Computed values

With r2SCAN, we obtain for near-interfacial V_O in an amorphous Al2O3/SiO2 bilayer, both layers amorphous (within a-Al2O3, 2.6 Å beyond interface 1, first shell of 3 Al) (remark: one site in one model; one charge is only metastable; the glass itself may hold the carrier; not converged with the cell's size; the same calculation in HSE06 missed its lab check) an E(0/-2) − EV, with EV of amorphous Al2O3 of 4.59 eV.